DFT results

- Al (Fm-3m), O bound to a monovacancy, O neighboring 3 Al, incl. vacancy formation, μ_O from H₂O with H₂ as product: r²SCAN+rVV10 on rescaled r²SCAN geometries (remark: not checked against measurements) heat of solution without zero-point correction -0.45 eV, heat of solution with the ZPE correction calculated in r2SCAN -0.66 eV
- gaseous CoOBr2, name: dibromooxocobalt: ωB97M-V//ωB97X-D3(BJ) (remark: not checked against measurements; unsure, as CCSD(T) disagrees) IE_ad (rearranged cation structure) 9.05 eV
- gas-phase dissociative ionization e⁻ + InMe(nPr) → InMe + nPr⁺ (rearranged) + 2 e⁻: B2GP-PLYP-D3(BJ)//ωB97X-D3(BJ) (remark: not checked against measurements) 0 K thermochemical limit for the reaction 8.05 eV
- layered hexagonal (held flat) GaN with Zn on 12.5% of the cation sites and Zr on 12.5% of the cation sites, stress-free, one quasi-random Ga36Zn6Zr6N48 cell: HSE06 on r²SCAN+rVV10 geometries (remark: not checked against measurements) valence band offset relative to the wurtzite phase (anion-aligned) 0.37 eV, conduction band edge position relative to the wurtzite conduction band edge, aligned at the anions 0.02 eV
- neutral Ca atom interacting with a neutral Co atom in vacuum, lowest state found, head-on (180° c.m. scattering), c.m. energies: scalar-relativistic PBE0 (remark: not checked against measurements) minimum approach distance at an energy of 1 eV 1.759 Å, minimum approach distance at an energy of 3 eV 1.562 Å, minimum approach distance at an energy of 10 eV 1.332 Å, minimum approach distance at an energy of 30 eV 1.131 Å, minimum approach distance at an energy of 100 eV 0.893 Å, minimum approach distance at an energy of 300 eV 0.693 Å
- native-oxide model for ruthenium consisting of a disordered RuO₂ layer on Ru(0001) with 3.8 OH per square nanometre, inhibitor layer of acetic acid (bound by AcOH + OH* → C2H3O2* + H2O), slab cell with a surface area of 1.57 nm²: optB88-vdW//r²SCAN+rVV10 (remark: r2SCAN+rVV10 missed its lab check on layers' densities and losses; its electronic state is in doubt; one patch of a glass that a learned potential made; sensitive to the site) saturation coverage, until sites run out or further molecules gain over 1.6 eV less than the first 3.8 molecules per nm²
- diamond cubic Si, Sb on a lattice site paired with N in an interstitial position, N↑ − N↓ equivalent to 0 μB at q = +2 and 1 μB at q = +1: HISS (remark: such values missed their lab check) vertical photoluminescence energy for electron capture at charge +2 0.99 eV, E_opt (vertical), electron photoionization to the conduction band from charge +1 1.29 eV, vertical emission energy for recombination of a valence band hole with the defect in charge state +1 0.13 eV, vertical photoionisation energy for hole release from charge state +2 0.44 eV
- splitting of chemisorbed AlF₃ into adsorbed AlF₂ and a fluorine adatom on Al-terminated Al₃Ta(110): rev-vdW-DF2 (remark: this method puts whole depositions too far uphill) reaction energy with each species adsorbed separately 0.81 eV
- gaseous InMe3(CO), name: carbonyltrimethylindium: ωB97X-D3(BJ) zero-point energy 3.066 eV
- gas-phase dissociative ionization e⁻ + InH2(NMe3) → InH(NMe3) + H⁺ + 2 e⁻: PBE0-D3(BJ)//ωB97X-D3(BJ) (remark: not checked against measurements) 0 K thermochemical limit for the reaction 15.27 eV
- layer of adsorbed C2H5C5H4 on a Rh(211) slab, lateral cell area: 1.07 nm²: rev-vdW-DF2 (remark: not checked against measurements) E_f per adsorbate at 0.9 nm⁻² (average, referenced to CH₄(g) and H₂(g)) 4.40 eV, E_f per adsorbate at 1.9 nm⁻² (average, referenced to CH₄(g) and H₂(g)) 4.46 eV, E_f per adsorbate at 2.8 nm⁻² (average, referenced to CH₄(g) and H₂(g)) 4.80 eV, E_f per adsorbate at 3.7 nm⁻² (average, referenced to CH₄(g) and H₂(g)) 5.44 eV
- AlN (P63mc), wurtzite structure, under a constant hydrostatic pressure of 8 GPa, in shear on (0001) along [1-100], other stresses relaxed, stress and strain counted from the hydrostatic state: r2SCAN ΔH_strain at 21% shear strain 151.7 meV atom⁻¹, ΔH_strain at 24.5% shear strain 196.9 meV atom⁻¹, ΔH_strain at 28% shear strain 243.6 meV atom⁻¹, ΔH_strain at 31.5% shear strain 288.9 meV atom⁻¹
- anatase TiO2 with 2 Hf for Ti in 8 formula units, one quasi-random cell, stress-free, space group C2/m, the ideal anatase cell's axes a ≤ b, single domain at 0 K and fixed strain: r²SCAN+rVV10 with PBEsol's Born charges and ε∞ (remark: this method missed its lab check; functionals give different space groups) a-axis relative permittivity between −1 and +1 MV/cm 81.2, P_a(1 MV/cm) − P_a(0) 7.10 μC cm⁻², volumetric energy density on charging to 1 MV cm⁻¹ along a 3.33 J/cm³
- reaction MoH2Cp2* + O* → MoH2(Cp)* + cyclo[CH(O)CHCHCHCH]* on Mo(110) precovered with 6.8 O per nm², lateral cell area: 1.75 nm²: r²SCAN+rVV10//rev-vdW-DF2 (remark: the same calculation in rev-vdW-DF2 missed its lab check on clean surfaces' barriers; the saddle has no imaginary mode on a rigid slab; the barrier may be too low, as DFT didn't follow the whole path; DFT didn't follow the whole path) E_act vs. separately adsorbed reactants 1.40 eV
- the reactant complex of the gas-phase protolysis ScCl3 + H2O2 → Sc(OOH)Cl2 + HCl, singlet: ωB97X-D3(BJ) d(H–Cl) for the bond formed by the reaction 2.30 Å, Mayer bond order of the H–Cl bond formed in the reaction 0.09
- wurtzite Al0.75Sc0.25N with Zn on 8.33% of the cation sites and O on 8.33% of the anion sites, stress-free, one quasi-random Al32Sc12Zn4N44O4 cell, lowest unconstrained path found for polarization reversal in 48 formula units: r²SCAN+rVV10 transition-state cell volume normalised by the number of cation sites 22.94 Å³, c/a ratio at the transition state 1.547, calculated E_gap (at the transition state) 2.86 eV
- D022 Al3Ti (I4/mmm), D022 structure: TASK (remark: not checked against measurements) Sharvin conductance per unit area through the (001) plane 0.500 ×10¹⁵ S/m², Sharvin conductance per unit area through the (100) plane 0.547 ×10¹⁵ S/m², Sharvin conductance per unit area through the (110) plane 0.493 ×10¹⁵ S/m², Sharvin conductance per unit area through the (101) plane 0.542 ×10¹⁵ S/m², Sharvin conductance per unit area through the (111) plane 0.504 ×10¹⁵ S/m², direction-averaged specific Sharvin conductance 0.524 ×10¹⁵ S/m²
- amorphous In-Ga-Zn oxide (In:Ga:Zn = 3:1:1), O atom (neighbours Zn at 1.91 Å (which has 4 O), In at 2.10 Å (6 O), In at 2.14 Å (5 O); 2.8 Å from the defect) at interstitial H (charge -1; as H on metal; nearest metals Zn at 1.7 Å, In at 1.9 Å, Zn at 2.3 Å, In at 2.7 Å and In at 3.3 Å): LAK on r²SCAN geometries (remark: such values missed their lab check; a learned potential made the glass; usually not the lowest form at this charge; includes a lasting rearrangement of the glass) C_Q (e²qQ/h) of ¹⁷O 4.69 MHz, electric-field-gradient (EFG) asymmetry η 0.76
- neutral Se atom interacting with a neutral Kr atom in vacuum, lowest-energy state found, with respect to the isolated atoms: scalar-relativistic ωB97M-V (remark: not checked against measurements) interaction energy ΔE_int at 0.7 Å 618.4 eV, interaction energy ΔE_int at 0.8 Å 372.6 eV, interaction energy ΔE_int at 0.9 Å 238.3 eV, interaction energy ΔE_int at 1 Å 157.9 eV, interaction energy ΔE_int at 1.1 Å 106.1 eV, interaction energy ΔE_int at 1.2 Å 71.39 eV
- diamond-cubic Ge (Fd-3m), Bi on Ge's site next to a vacancy of Ge, net spin 1 μB at charge -2 and 0 μB at charge -3: DD-r²SCAN (remark: depends on the cell's size; such values missed their lab check) ΔE_rel at q = -2, initial geometry q = -3 0.03 eV, S (q = -2, from the q = -3 geometry) 3.0, effective vibrational energy ħΩ of the charge -2 state along the -2/-3 configuration coordinate 11 meV, ΔE_rel at q = -3, initial geometry q = -2 0.04 eV, S (q = -3, from the q = -2 geometry) 3.3, effective vibrational energy ħΩ of the charge -3 state along the -2/-3 configuration coordinate 13 meV
- a-InGaZnO₄:H_i, 168-atom supercell, sample 3, E_F at the CBM, referenced to ½H₂: DD-PBE0 (remark: a learned potential made the glass; not checked against measurements; includes a lasting rearrangement of the glass) E_form at the most stable site (OH beside 2 trapped e⁻, q = -1) -0.75 eV
- gas-phase reaction MoO2Br2 + HOSiH2OSiH2OH → MoO2(OSiH2OSiH2OH)Br + HBr, second reactant: a molecular model of a pair of neighbouring silanols; surface modeled: silica: ωB97M-V//ωB97X-D3(BJ) (remark: not checked against measurements; the new group bends back onto the metal, which a surface may not allow) H(products) − H(reactants) at 298 K -14.0 kJ mol⁻¹, Gibbs free energy of reaction at 100 °C and 1 bar 4.5 kJ mol⁻¹, Gibbs free energy of reaction at 200 °C and 1 bar 9.5 kJ mol⁻¹, Gibbs free energy of reaction at 300 °C and 1 bar 14.4 kJ mol⁻¹, Gibbs free energy of reaction at 400 °C and 1 bar 19.2 kJ mol⁻¹
- indium gallium oxide (amorphous, 3 In per 1 Ga), O atom (bonded to 2 In and 2 Ga; to 2 In and 1 Ga without the defect; 2.37 Å from the defect) at interstitial H (charge -1; as H on metal; nearest metals In at 1.8 Å, In at 1.9 Å, Ga at 2.8 Å, Ga at 3.0 Å and Ga at 3.7 Å): HSE06 on r²SCAN geometries (remark: such values missed their lab check; a learned potential made the glass; usually not the lowest form at this charge) C_Q (e²qQ/h) of ¹⁷O -1.44 MHz
- OH-terminated amorphous HfO₂ (6.7 OH nm⁻²), O atom (bonded to C, and to 2 Hf of the surface) of intact adsorbed butanal, surface concentration Γ = 0.84 nm⁻²: r²SCAN ΔSCF on r²SCAN+rVV10 geometries (remark: not checked against measurements; one small patch, and a learned potential made the glass; a bond of the surface opens) core-level O 1s binding-energy shift (relative to O bonded to C in gaseous butanal) -2.31 eV, initial-state part of the O 1s shift (relative to O bonded to C in gaseous butanal) -0.26 eV, final-state (screening) part of the O 1s shift (relative to O bonded to C in gaseous butanal) -2.05 eV